Computed values

According to PET-OMat-S (machine-learned potential), Ti4Sn2CN in P-3m1 has a volume per atom of 15 Å^3/atom. According to PBE+D3(BJ), WMo4S10 in Cm (+1% biaxial strain in the (100) plane) has a maximum distance from Mo to its first-shell neighbors of 2.410 Å and a perpendicular strain ε⊥ along the (100) normal of -0.513 %. At the non-SCC DFTB (tight binding) level, SiO2 in Pna21 (+1.6% uniaxial strain along [001], other dimensions held) shows a lowest optical phonon frequency at Γ (imaginary shown as negative) of 90.63 1/cm. According to r2SCAN+D3(BJ)-ATM, Ba₃ZrTi₂O₉ in Amm2 (biaxial ε∥ = -1%, (001) plane) has an electron band mass of 0.69 m₀. At the DFT-PBEsol level, a freestanding sheet of MnNi₂Cl₆ shows an enthalpy of formation of -0.8 eV/atom. At the MS2 level, Li₃Hg in Fm3̄m (remark: without LO-TO splitting) shows a highest Γ-point phonon frequency of 362 1/cm. According to DFT-PBE, a freestanding sheet of ordered Sn₀.₇₅Ge₀.₂₅Te has an average distance from each atom to its closest neighbor of 2.967 Å, a z_max − z_min of the atomic positions of 2.567 Å, a lattice parameter a of 7.817 Å and an average Te-site bond length (4 nearest neighbors) of 3.025 Å. At the DFT-PBE level, TiCoSi in Pnma shows an average DOS within approximately ±0.4 eV of the Fermi level of 0.794 states/eV per atom.